Simulation summary

Calculations on Ag1 Co1 Ru1 [Pmm2] (on the lattice of RuIrCo) with PBEsol yield a density of states N(E) averaged over approximately EF ± 0.2 eV of 1.245 states/eV per atom, a spin polarisation in the vicinity of the Fermi level of -43.12 % and a largest local spin magnetic moment μ_spin of 1.620 Bohr magnetons.